HSE06-D3(BJ)//r2SCAN+rVV10 gives (1-ethyl-1,4-cyclohexadiene)(ethylbenzene)ruthenium adsorbed on Si(100)-(2×1) with Cl-Si-Si-Cl surface dimers (one Cl per dimer atom) (1.18 nm² cell) (remark: not checked against measurements; an electron probably moves on adsorption; crowded by its periodic images; its electronic state is in doubt) an adsorption energy for molecular (undissociated) adsorption, negative if favourable of -0.74 eV. ωB97M-V//r2SCAN+rVV10 gives trichloro(cyclopentadienyl)hafnium adsorbed on a full inhibitor layer of butanethiol (bound by BuSH + OH* → C4H9S* + H2O; 3.3 per nm²) on non-crystalline HfO₂ with 6.7 surface OH groups per square nanometer (1.19 nm² cell) (remark: not checked against measurements; includes a rearrangement of the surface; one patch of a glass that a learned potential made) an adsorption energy for molecular (undissociated) adsorption, negative if favourable of -1.57 eV. r2SCAN+rVV10 gives MoO2Cl2 adsorbed on a full inhibitor layer of octylphosphonic acid (bound by OctPO3H2 → OctPO3H2*; 4.5 per nm²), less one molecule per cell, on non-crystalline Al₂O₃ with 7.2 surface OH groups per square nanometer (1.11 nm² cell) (remark: not checked against measurements; includes a rearrangement of the surface; one patch of a glass that a learned potential made; the reference layer relaxed to a lower form; the slab has a lower form) an adsorption energy for molecular (undissociated) adsorption, negative if favourable of -0.96 eV. optB88-vdW//r2SCAN+rVV10 gives MoF6 adsorbed on a full inhibitor layer of aniline (bound by aniline → C6H6N* + ½ H2; 2.7 per nm²) on clean W(110) surface (1.48 nm² cell) (remark: not checked against measurements) an adsorption energy for molecular (undissociated) adsorption, negative if favourable of -2.14 eV. optB88-vdW//r2SCAN+rVV10 predicts that bis(dimethylamino)dimethylsilane adsorbed on clean distorted cubic-phase TaN(100) (1.54 nm² cell) (remark: not checked against measurements; a structure isn't fully relaxed; its electronic state is in doubt; the ideal slab's distortion is peculiar to this cell) has an adsorption energy for molecular (undissociated) adsorption, negative if favourable of -2.23 eV. r2SCAN+rVV10 gives MoCl5 adsorbed on a full inhibitor layer of (dimethylamino)trimethylsilane (bound by SiMe3(NMe2) + H* → SiC3H9* + C2H7N; 3.3 per nm²), less one molecule per cell, on Si₀.₅Ge₀.₅(100) terminated with OH on the Si atom and H on the Ge atom of every dimer, on alternate sides of the row (1.22 nm² cell) (remark: not checked against measurements; an electron may have moved between the precursor and the surface; one random arrangement of the alloy) an adsorption energy for molecular (undissociated) adsorption, negative if favourable of -1.12 eV. HSE06-D3(BJ)//r2SCAN+rVV10 gives tetrakis(dimethylamido)hafnium adsorbed on a full inhibitor layer of pinacolborane (bound by HBpin + H* → BC6H12O2* + H2; 1.7 per nm²) on amorphous Si₃N₄, surface groups: 4.3 NH₂/nm² + 4.3 NH/nm² (1.16 nm² cell) (remark: not checked against measurements; one patch of a glass that a learned potential made; the slab has a lower form) an adsorption energy for molecular (undissociated) adsorption, negative if favourable of -0.89 eV. ωB97M-V//r2SCAN+rVV10 predicts that methoxo(methyl)bis(methylcyclopentadienyl)hafnium adsorbed on α-cristobalite SiO2(101) with 4.9 single silanols per nm² (1.63 nm² cell) (remark: not checked against measurements) has an adsorption energy for molecular (undissociated) adsorption, negative if favourable of -1.19 eV.